Calculated properties

Q: What does r2SCAN + spin-orbit coupling give for Y2MgGeO6 (R-3, #148)?
A: The spin splitting of the valence band is 0.00 meV, the α (VB spin splitting) is 0.00 eV Å, the energy separation of the spin-split conduction bands is 0.00 meV and the CB spin-splitting coefficient α is 0.00 eV Å.

Task: estimate the r2SCAN + spin-orbit coupling result for rubidium polyphosphate (RbPO3) (Pnma, #62).
Answer: spin splitting of the valence band 0.00 meV, α (VB spin splitting) 0.00 eV Å, energy separation of the spin-split conduction bands 0.00 meV and CB spin-splitting coefficient α 0.00 eV Å

Q: What does r2SCAN + spin-orbit coupling give for C14H17ClN2O3 (P-1, #2)?
A: The spin splitting of the valence band is 0.00 meV, the α (VB spin splitting) is 0.00 eV Å, the energy separation of the spin-split conduction bands is 0.00 meV and the CB spin-splitting coefficient α is 0.00 eV Å.

Task: estimate the r2SCAN + spin-orbit coupling result for RbNa2Cu3As2 (R-3m, #166).
Answer: spin splitting of the valence band 0.00 meV, α (VB spin splitting) 0.00 eV Å, energy separation of the spin-split conduction bands 0.00 meV and CB spin-splitting coefficient α 0.00 eV Å

Q: What does r2SCAN + spin-orbit coupling give for Cs3B3O4(OH)4·2H2O (Cmc2_1, #36)?
A: The spin splitting of the valence band is 0.00 meV and the energy separation of the spin-split conduction bands is 0.00 meV.

Q: What does r2SCAN + spin-orbit coupling give for RbAsF4 (P2_1, #4)?
A: The spin splitting of the valence band is 2 meV and the energy separation of the spin-split conduction bands is 11 meV.

Task: estimate the r2SCAN + spin-orbit coupling result for Ca2LaTaN4 (Pmn2_1, #31).
Answer: spin splitting of the valence band 17 meV, α (VB spin splitting) 0.26 eV Å and energy separation of the spin-split conduction bands 0.00 meV

Task: estimate the r2SCAN + spin-orbit coupling result for Ba3Rh2WO9 (P6_3/mmc, #194).
Answer: spin splitting of the valence band 0.00 meV, α (VB spin splitting) 0.00 eV Å, energy separation of the spin-split conduction bands 0.00 meV and CB spin-splitting coefficient α 0.00 eV Å

Task: estimate the r2SCAN + spin-orbit coupling result for SbPF6 (Pm).
Answer: spin splitting of the valence band 4 meV and energy separation of the spin-split conduction bands 150 meV

Task: estimate the r2SCAN + spin-orbit coupling result for K2Ac2Hf3O10 (I4/mmm, #139).
Answer: spin splitting of the valence band 0.00 meV, α (VB spin splitting) 0.00 eV Å, energy separation of the spin-split conduction bands 0.00 meV and CB spin-splitting coefficient α 0.00 eV Å

Q: What does r2SCAN + spin-orbit coupling give for BaZnZr2N4 (Cmcm, #63)?
A: The spin splitting of the valence band is 0.00 meV, the α (VB spin splitting) is 0.00 eV Å, the energy separation of the spin-split conduction bands is 0.00 meV and the CB spin-splitting coefficient α is 0.00 eV Å.

Task: estimate the r2SCAN + spin-orbit coupling result for Cu2ZnSiTeSe3 (Cm).
Answer: spin splitting of the valence band 2 meV, α (VB spin splitting) 0.16 eV Å, energy separation of the spin-split conduction bands 4 meV and CB spin-splitting coefficient α 0.39 eV Å

Task: estimate the r2SCAN + spin-orbit coupling result for Zr2ON2 (P1, #1).
Answer: spin splitting of the valence band 0.00 meV and energy separation of the spin-split conduction bands 0.00 meV

Q: What does r2SCAN + spin-orbit coupling give for RbZn2SbH2 (Cmcm, #63)?
A: The spin splitting of the valence band is 0.00 meV, the α (VB spin splitting) is 0.00 eV Å, the energy separation of the spin-split conduction bands is 0.00 meV and the CB spin-splitting coefficient α is 0.00 eV Å.

Task: estimate the r2SCAN + spin-orbit coupling result for stannic pyrophosphate (SnP2O7) (P2_1/c, #14).
Answer: spin splitting of the valence band 0.00 meV, α (VB spin splitting) 0.00 eV Å, energy separation of the spin-split conduction bands 0.00 meV and CB spin-splitting coefficient α 0.00 eV Å

Task: estimate the r2SCAN + spin-orbit coupling result for HfIrCuSn (F-43m, #216).
Answer: spin splitting of the valence band 52 meV and energy separation of the spin-split conduction bands 0.00 meV

Q: What does r2SCAN + spin-orbit coupling give for Cs2K2Cd3O5 (P-1, #2)?
A: The spin splitting of the valence band is 0.00 meV, the α (VB spin splitting) is 0.00 eV Å, the energy separation of the spin-split conduction bands is 0.00 meV and the CB spin-splitting coefficient α is 0.00 eV Å.

Q: What does r2SCAN + spin-orbit coupling give for ordered Rb0.2K0.8Cl (C2/m, #12)?
A: The spin splitting of the valence band is 0.00 meV, the α (VB spin splitting) is 0.00 eV Å, the energy separation of the spin-split conduction bands is 0.00 meV and the CB spin-splitting coefficient α is 0.00 eV Å.

Q: What does r2SCAN + spin-orbit coupling give for CsCu2AuS2 (C2/m, #12)?
A: The spin splitting of the valence band is 0.00 meV, the α (VB spin splitting) is 0.00 eV Å, the energy separation of the spin-split conduction bands is 0.00 meV and the CB spin-splitting coefficient α is 0.00 eV Å.

Q: What does r2SCAN + spin-orbit coupling give for Ba5Bi2OTe (P4/mmm, #123)?
A: The spin splitting of the valence band is 0.00 meV, the α (VB spin splitting) is 0.00 eV Å, the energy separation of the spin-split conduction bands is 0.00 meV and the CB spin-splitting coefficient α is 0.00 eV Å.

Q: What does r2SCAN + spin-orbit coupling give for Sr2AuO2Cl (R-3m, #166)?
A: The spin splitting of the valence band is 0.00 meV, the α (VB spin splitting) is 0.00 eV Å, the energy separation of the spin-split conduction bands is 0.00 meV and the CB spin-splitting coefficient α is 0.00 eV Å.

Task: estimate the r2SCAN + spin-orbit coupling result for Ti(CO3)2 (P21/c).
Answer: spin splitting of the valence band 0.00 meV, α (VB spin splitting) 0.00 eV Å, energy separation of the spin-split conduction bands 0.00 meV and CB spin-splitting coefficient α 0.00 eV Å

Q: What does r2SCAN + spin-orbit coupling give for Y(SH)3 (P63/m)?
A: The spin splitting of the valence band is 0.00 meV, the α (VB spin splitting) is 0.00 eV Å, the energy separation of the spin-split conduction bands is 0.00 meV and the CB spin-splitting coefficient α is 0.00 eV Å.

Task: estimate the r2SCAN + spin-orbit coupling result for beta-uranyl sulphate (P2_1/c, #14).
Answer: spin splitting of the valence band 0.00 meV, α (VB spin splitting) 0.00 eV Å, energy separation of the spin-split conduction bands 0.00 meV and CB spin-splitting coefficient α 0.00 eV Å